{"formula": "ScGaO3", "sg": "C2/m", "xc": "PBEsol", "cell length a [Å]": 12.80, "length of lattice vector b [Å]": 3.165, "cell length c [Å]": 5.941, "mass density [g/cm³]": 4.595, "nearest-neighbor distance averaged over all atoms [Å]": 1.889, "angle β between the conventional lattice vectors a and c [degrees]": 102.3}